Calculated properties

[r2SCAN+SOC] Fr2TaCl6 (Fm-3m), Br substituting for Cl, 1 in 24: energy of substitution = 0.4 eV
[r2SCAN meta-GGA] CaF2 (calcium fluoride) (Fm-3m), nickel dopant on a calcium site, 1 in 8 (remark: doubtful: the run may have ended in a false, metastable or unconverged electronic or spin state): energy of substitution = 8.2 eV
[DFT (PBEsol)] monoclinic wolframite-type copper tungstate, zinc dopant on a tungsten site, 1 in 4 (remark: not the ground state; doubtful: two programs disagree under PBEsol): energy of substitution = 7.6 eV
[SCAN] ordered ZrSn0.5Si0.5Te (P-4m2), tantalum dopant on a zirconium site, 1 in 8 (remark: doubtful: it includes the strain energy of another functional's geometry): energy of substitution = 2.5 eV
[SCAN] Mg3V2O8 (Cmce), Pt substituting for V, 1 in 4 (remark: doubtful: it includes the strain energy of another functional's geometry): energy of substitution = 10.6 eV
[PET-MAD-S 1.6 (machine-learned potential)] Sc2ZnAl3 (R-3m), Hf substituting for Sc, 1 in 8: energy of substitution = 0.3 eV
[r2SCAN-L] Mg6ZnGa (I4/mmm), lithium dopant on a gallium site, 1 in 5 (remark: doubtful: it includes the strain energy of another functional's geometry): energy of substitution = -0.1 eV
[MACE-MPA-0 (machine-learned potential)] Ca3Pt7Zn2 (C2/m), silver dopant on a zinc site, 1 in 6: energy of substitution = 1.2 eV